Calculated properties

In on Si's site next to Sn on Si's site in diamond cubic Si (Fd-3m) (net spin 1 μB at charge 0 and 0 μB at charge -1) was studied in DD-r2SCAN (remark: the pair isn't bound at some charges), where its ΔQ (0/-1) equals 1.42 amu^½ Å and its maximum ionic displacement between the 0 and -1 charge states equals 0.07 Å.